Task: estimate the r2SCAN+rVV10 and r2SCAN result for KPrTe4 in P4/nbm, no. 125.
Answer: strongest infrared line 132 cm-1, strongest infrared line's intensity 404 km/mol, total infrared intensity 572 km/mol and highest polar longitudinal frequency 174 cm-1

Task: estimate the r2SCAN+U result for BaFeSi4O10 in P2_12_12, no. 18.
Answer: isochoric specific heat at 298 K 0.562 J/(g K)

Task: estimate the r2SCAN+rVV10 result for HfP2Se6 in R3, no. 146 (at 600 K).
Answer: median free path (heat carriers) 22 nm, median speed (heat carriers) 1.8 km/s and median lifetime (heat carriers) 12 ps

Q: What does DFT-r2SCAN give for AlTiTaO6 in P42nm?
A: The formation energy is -3.22 eV/atom.